DFT results

NiCo2Ge2 [P-6m2]; PBEsol (remark: not the ground state); D(E) averaged from about 0.4 eV below to about 0.4 eV above E$_{F}$ 0.861 states/eV per atom; spin polarization near the Fermi level -40.08 %; maximum spin magnetic moment on a single atom 0.794 μ_B